First-principles data

With r²SCAN + T-matrix and Boltzmann transport, we obtain for a substitutional Fe impurity at the Si site in 4H-silicon carbide (4H structure, defect on Si_h with net charge -1 and 5 unpaired electrons, carrier scattering not included, 1e20 defects per cm³) (remark: this method missed its lab check on dopants that give free carriers; the defect's scattering is probably a little low; leaves out scattering by the defect's spin or reorientation) a mean defect-induced phonon scattering rate at 2 THz of 0.15 ns⁻¹, a mean defect-induced phonon scattering rate at 3 THz of 0.99 ns⁻¹, a mean defect-induced phonon scattering rate at 4 THz of 4.9 ns⁻¹, a mean defect-induced phonon scattering rate at 6 THz of 190 ns⁻¹, a mean defect-induced phonon scattering rate at 8 THz of 110 ns⁻¹ and a mean defect-induced phonon scattering rate at 12 THz of 79 ns⁻¹.